DFT results

crystal	space group	case	functional	result
beta-cristobalite-type GeO2	I-42d	(112) surface	r²SCAN	surface formation energy 1.27 J/m²
B2NbTa2	P4/mbm, #127	(221)-oriented surface	r²SCAN	surface formation energy 3.37 J/m²
PbSb2Te	R3m, #160	-	HSE06	calculated Eg (direct) 0.59 eV
ZrI2 (zirconium diiodide)	P63/mmc, #194	-	r2SCAN+D4	magnetic moment 0.00 μ_B/atom
Cl6Mg2Ti	P-31m, #162	-	r2SCAN+U+rVV10	D_calc 2.54 g/cm³; E_compound − E_competing phases 3 meV atom⁻¹
Al3LaO9Sr3	R3c, #161	-	HSE06	volume 15.8 Å3/atom
AgB3Mg2	P-3m1, #164	spin-orbit: if heavy	anisotropic Eliashberg theory in r2SCAN	r2SCAN superconducting critical temperature from the anisotropic Eliashberg equations with any spin–orbit coupling (SOC) correction applied 36.1 K
As3In2IrSr2	P-6m2, #187	(10-12)-oriented surface	r²SCAN	surface formation energy 0.79 J/m²
CaK2Te2	I41/acd, #142	-	r2SCAN+rVV10	volume 41.8 Å3/atom
Bi6S4Sr	R-3m, #166	-	r²SCAN	bulk modulus 29 GPa
BiCuMgPd	F-43m, #216	-	r²SCAN	D_calc 9.27 g/cm³; E_compound − E_competing phases 244 meV atom⁻¹; atomization energy per atom 3.12 eV per atom; density of states at the Fermi energy 0.306 per eV per atom
TaW3	Fm-3m, #225	start: PBEsol	G0W0@PBEsol	G0W0/PBEsol hot-electron lifetime at 2 eV 18.7 fs; PBEsol+G₀W₀ inelastic mean free path (IMFP) of 2 eV electrons 13.2 nm; inelastic lifetime τ of 2 eV holes from PBEsol-based G0W0 10.1 fs; hole IMFP at 2 eV from PBEsol-based G0W0 4.3 nm; PBEsol+G₀W₀ inelastic mean free path (IMFP) of 5 eV electrons 1.5 nm
MgNiO9P2Ti	Pnma, #62	-	r2SCAN+U	volume 11.6 Å3/atom
Ba3Ge2N6Na4	C2/m, #12	-	r²SCAN	magnetic moment 0.00 μ_B/atom
Ba8Zr7TiO24	Pm-3m	-	r²SCAN	bulk modulus 165 GPa
AsK2LiO4	P21, #4	-	r²SCAN	D_calc 3.01 g/cm³; atomization energy per atom 4.14 eV per atom
Ba3Ta2O7	I4/mmm	-	r2SCAN, from the Fermi surface	mean plasma energy ħω_p 3.39 eV
CuLu	Pnma, #62	-	r2SCAN+rVV10, from the optical spectrum	ωp,intra 3.64 eV
RbSbS2	C2/c	(11-1) surface	r2SCAN+rVV10	surface formation energy 0.29 J/m²
AcIn3	Pm-3m, #221	(110)-oriented surface	PBEsol	surface formation energy 0.84 J/m²
1T-hafnium disulfide	P-3m1, #164	carriers: electrons	full matrix elements in PBEsol, on HSE06's bands	μe from full e–ph matrix elements 39 cm² V⁻¹ s⁻¹
LaMg2TaN4	I-42m	-	r²SCAN	volume 14.0 Å3/atom
C2NbSc	R-3m, #166	-	PBEsol	D_calc 5.86 g/cm³; density of states at the Fermi energy 0.15 per eV per atom
MgZn2As2	I41/acd	temperature: 300	r2SCAN+rVV10	r2SCAN-BTE phonon thermal conductivity at 300 K, maximised over all directions 1.79 W/(m K); average LTC at 300 K excluding isotope scattering, from r2SCAN Boltzmann transport calculations 1.70 W/(m K); r2SCAN BTE 4ph share of heat-carrying phonon scattering at T = 300 K 8.5 %; thermal-conductivity-weighted median phonon mean free path at 300 K from r2SCAN BTE calculations 67.7 nm; κL along a at 300 K (BTE, r2SCAN) 1.79 W/(m K); b-axis κl at T = 300 K obtained by solving the BTE with the r²SCAN functional 1.79 W/(m K)
Cs2KTlF6	Fm-3m	-	HSE06 with spin-orbit coupling where it matters, at 300 K	m*_DOS,h (HSE06) 18.05 m_0
CaMo2O4	P-1, #2	temperature: 900, bands: hse06, carriers: electrons, doping: 19	AMSET without the carriers' screening of phonons (r2SCAN's bands fitted to HSE06's, with spin-orbit coupling)	S (AMSET, ne = 10¹⁹ cm⁻³, T = 900 K) -565 μV/K; AMSET-calculated power factor (PF) at 900 K, maximised over electron concentration 11.8 μW/(cm K²); maximum n-type power factor along the best axis at 900 K (AMSET) 29.1 μW/(cm K²); best-to-worst-axis S²σ ratio at 900 K from AMSET, at the electron concentration that maximizes the best-axis S²σ 9.6; maximum n-type thermoelectric figure of merit at 900 K for an assumed κL 0.79
Br5Mg4Sb	I41/amd, #141	-	r2SCAN+rVV10	formation energy per atom -1.31 eV per atom
O6UW	R-3, #148	-	r2SCAN+U	formation energy per atom -2.72 eV per atom
O7PbPt3	R-3, #148	-	HSE06	calculated bandgap 2.99 eV
WMo2Tc3Al	P4/mmm	-	r²SCAN	volume 14.9 Å3/atom
3R-molybdenum disulfide	R3m, #160	temperature: 300, mass of: Mo, mass: 140.0	Boltzmann equation in r2SCAN+rVV10, with Mo's mass set to 140	κl,avg (300 K, BTE, r2SCAN, mass of one element modified) 70.16 W/(m K); lattice thermal conductivity along the most conductive direction at 300 K (BTE, r2SCAN, atomic mass of one element changed) 103.85 W/(m K); lattice thermal conductivity along the least conductive direction at 300 K (BTE, r2SCAN, one element's atomic mass modified) 2.80 W/(m K); ratio of κph along the most conductive direction to that along the least conductive at 300 K with one element assigned a different mass (Boltzmann transport, r²SCAN meta-GGA) 37.14; isotopically pure average lattice thermal conductivity at 300 K (r2SCAN, BTE, one element's mass changed) 101.45 W/(m K); mean relative phonon linewidth at 300 K (BTE, r2SCAN, one element's mass changed) 0.18 %
Mg4BeB7	P-6m2	spin-orbit: if heavy	anisotropic Eliashberg theory in r2SCAN	r2SCAN superconducting critical temperature from the anisotropic Eliashberg equations with any spin–orbit coupling (SOC) correction applied 26.7 K